KY(CO<sub>3</sub>)<sub>2</sub> (potassium yttrium carbonate) in #15 was studied in r2SCAN, where its mean atomic volume equals 13.0 Å3/atom.
A (332)-oriented surface of IrZr<sub>2</sub> in #140 was studied in r2SCAN, where its E<sub>surf</sub> equals 1.94 J m⁻².
Within r2SCAN, FeSc<sub>2</sub> in #140 (no spin) is found to have a D<sub>calc</sub> of 4.38 g/cm3, an E<sub>coh</sub> per atom of 4.07 eV atom⁻¹ and a density of states at the Fermi level of 0.908 per eV per atom.
Within r2SCAN, GaCoZr in #189 is found to have a mean atomic volume of 15.5 Å3/atom.
Within r2SCAN+U, K<sub>2</sub>FeO<sub>4</sub> (potassium ferrate(VI)) in #62 is found to have an E<sub>form</sub> of -1.40 eV atom⁻¹. Measurements on K2FeO4 (Pnma) find a formation enthalpy of -1027 kJ/mol, or -1.521 eV/atom.
Rh4In3Al in P4/mmm was studied in r2SCAN, where its G equals 77 GPa and its E equals 202 GPa.
Ca<sub>3</sub>C<sub>3</sub>Br<sub>2</sub> in #63 was studied in HSE06, where its calculated band gap equals 1.97 eV.
Ga<sub>2</sub>ZnGeN<sub>4</sub> in #121 was studied in AFQMC on cohesion (against r2SCAN), where its AFQMC correction to the cohesive energy equals 0.09 eV atom⁻¹.
Within HSE06, orthorhombic lutetium chromite is found to have a calculated band gap of 4.47 eV.
Cs2Pt3Se4 in Fmmm was studied in a photovoltaic cell's simulation (drift-diffusion, with HSE06's gap and AMSET on r2SCAN's bands), where its PCE under a 520 nm laser equals 0.00 %.
Within r2SCAN, the (01-12) surface of Ag6SbF12 in R-3 is found to have an E<sub>surf</sub> of 0.29 J m⁻².
SrBaSiO<sub>4</sub> in #11 was studied in diffusion Monte Carlo on cohesion (with LDA's fixed nodes), where its DMC cohesive energy equals 5.99 eV atom⁻¹.